Computed values

1. ZrHfO4 (Pc, no. 7), Pt_Hf, spin magnetic moments of 0 and 1 μB in charge states -2 and -3, respectively, metastable in charge state -3: HISS (remark: one charge is never the lowest (negative U); the host also self-traps holes; such values missed their lab check) emission width at 0 K (hole capture at charge -3) 0.65 eV
2. monoclinic ZrO2 (P2_1/c, no. 14), Ru_Zr, net spin moment: 3 μB for charge +1, 2 μB for charge 0: DD-r2SCAN (remark: the host also self-traps holes; such values missed their lab check) emission width at 0 K (hole capture at charge 0) 0.51 eV
3. w-AlN, Y_Al-Vac_Al, spin magnetic moments of 2 and 1 μB in charge states -1 and -2, respectively, metastable in charge state -1: HISS (remark: such values missed their lab check) emission width at 0 K (electron capture at charge -1) 0.56 eV, emission width at 0 K (hole capture at charge -2) 0.53 eV
4. m-HfO2, N_O, O site, CN = 3 (Hf), d_avg = 2.08 Å, M = 1 μB (q = +4), 0 μB (q = +3), metastable at q = +4: HSE06 hybrid DFT (remark: it has rearranged away from the named sites; one charge is never the lowest (negative U); such values missed their lab check) emission width at 0 K (electron capture at charge +4) 0.58 eV